[DFT (r2SCAN)] substitutional Be on the Ru site in amorphous Ru50Ti50, averaged over sites (remark: a learned potential made the glass): magnetic moment of Be = 0 μB, distance from Be to its nearest atom = 2.40 Å